Calculated properties

At the r²SCAN on HSE06 geometries level, a N dopant on an O site paired with a Sc dopant on a Hf site in monoclinic HfO2 (P2_1/c, no. 14) (charge +1, spin 1/2, on the O site with 3 Hf at a mean 2.08 Å, about C1 symmetry, nucleus: O with 2 Hf at 2.02 to 2.10 Å and 1 Sc at 2.10 Å, 2.63 Å from the atom with the most spin) shows a ¹⁷O NQCC of 0.28 MHz and an atomic spin population (Voronoi partitioning) of 0.028 electrons.